| Crystal | Symmetry | System | Method | Remark | Result |
|---|---|---|---|---|---|
| triclinic Ge4SeS3 | P-1 | B at an interstitial site, ordered phase of the alloy | r2SCAN+rVV10 | this charge state isn't settled | Q_Bader(B), q = +3 1.27 e; Q_Bader(B), q = +2 1.21 e; Q_Bader(B), q = +1 0.95 e; Q_Bader(B), q = -2 0.08 e; Q_Bader(B), q = -3 0.00 e |
| cubic InAl3P4 | P-43m | substitutional B impurity at the In site, ordered phase of the alloy | r²SCAN | - | Q_Bader(B), q = 0 0.55 e |